We ran DFT (r2SCAN) on RhNi9Fe2 (No. 123) and found that its Fe 3d projected DOS at the Fermi level (states/eV per Fe atom) is 0.44, its Ni 3d projected DOS at the Fermi level (states/eV per Ni atom) is 0.81 and its Rh 4d projected DOS at the Fermi level (states/eV per Rh atom) is 1.38.
We ran DFT (r2SCAN) on Cu6CaSb4 (No. 174) and found that its Ca 3d projected DOS at the Fermi level (states/eV per Ca atom) is 0.29, its Cu 3d projected DOS at the Fermi level (states/eV per Cu atom) is 0.13, its Sb 5s projected DOS at the Fermi level (states/eV per Sb atom) is 0.063 and its Sb 5p projected DOS at the Fermi level (states/eV per Sb atom) is 0.54.
When La5PTe5 (No. 12) is calculated with r2SCAN+rVV10, the La 5d projected DOS at the Fermi level (states/eV per La atom) is 0.70, the La 4f projected DOS at the Fermi level (states/eV per La atom) is 0.090, the P 3p projected DOS at the Fermi level (states/eV per P atom) is 0.049, the Te 5s projected DOS at the Fermi level (states/eV per Te atom) is 0.001 and the Te 5p projected DOS at the Fermi level (states/eV per Te atom) is 0.054.
We ran DFT (r2SCAN) on RhTbGe (No. 62) and found that its Tb 5d projected DOS at the Fermi level (states/eV per Tb atom) is 0.43, its Rh 4d projected DOS at the Fermi level (states/eV per Rh atom) is 0.40, its Ge 4s projected DOS at the Fermi level (states/eV per Ge atom) is 0.026 and its Ge 4p projected DOS at the Fermi level (states/eV per Ge atom) is 0.32.
We ran DFT (r2SCAN) on Ga2Zn6Sr (No. 123) and found that its Sr 4d projected DOS at the Fermi level (states/eV per Sr atom) is 0.37, its Zn 3d projected DOS at the Fermi level (states/eV per Zn atom) is 0.007, its Ga 4s projected DOS at the Fermi level (states/eV per Ga atom) is 0.059 and its Ga 4p projected DOS at the Fermi level (states/eV per Ga atom) is 0.34.
We ran DFT (r2SCAN) on RuVNb3 (No. 12) and found that its Nb 4d projected DOS at the Fermi level (states/eV per Nb atom) is 0.52, its V 3d projected DOS at the Fermi level (states/eV per V atom) is 0.79 and its Ru 4d projected DOS at the Fermi level (states/eV per Ru atom) is 0.29.
We ran DFT (r2SCAN) on Ti4PdS8 (No. 216) and found that its Pd 4d projected DOS at the Fermi level (states/eV per Pd atom) is 0.31, its Ti 3d projected DOS at the Fermi level (states/eV per Ti atom) is 0.28 and its S 3p projected DOS at the Fermi level (states/eV per S atom) is 0.065.
When CuGeSe3 (C2/m) is calculated with r2SCAN+rVV10, the Cu 3d projected DOS at the Fermi level (states/eV per Cu atom) is 0.48, the Ge 4s projected DOS at the Fermi level (states/eV per Ge atom) is 0.027, the Ge 4p projected DOS at the Fermi level (states/eV per Ge atom) is 0.051 and the Se 4p projected DOS at the Fermi level (states/eV per Se atom) is 0.47.
We ran DFT (r2SCAN) on Fe3Ni6Zn (P21/m) and found that its Fe 3d projected DOS at the Fermi level (states/eV per Fe atom) is 0.60, its Ni 3d projected DOS at the Fermi level (states/eV per Ni atom) is 0.50 and its Zn 3d projected DOS at the Fermi level (states/eV per Zn atom) is 0.013.
When InCo2Y3 (No. 123) is calculated with DFT (r2SCAN), the Y 4d projected DOS at the Fermi level (states/eV per Y atom) is 0.44, the Co 3d projected DOS at the Fermi level (states/eV per Co atom) is 0.22, the In 5s projected DOS at the Fermi level (states/eV per In atom) is 0.018 and the In 5p projected DOS at the Fermi level (states/eV per In atom) is 0.35.
When InPt12Hf3 (No. 123) is calculated with DFT (r2SCAN), the Hf 5d projected DOS at the Fermi level (states/eV per Hf atom) is 0.061, the Pt 5d projected DOS at the Fermi level (states/eV per Pt atom) is 0.34, the In 5s projected DOS at the Fermi level (states/eV per In atom) is 0.021 and the In 5p projected DOS at the Fermi level (states/eV per In atom) is 0.066.
We ran DFT (r2SCAN) on Hf2Ta3Ir (P63/mmc) and found that its Hf 5d projected DOS at the Fermi level (states/eV per Hf atom) is 0.44, its Ta 5d projected DOS at the Fermi level (states/eV per Ta atom) is 0.52 and its Ir 5d projected DOS at the Fermi level (states/eV per Ir atom) is 0.45.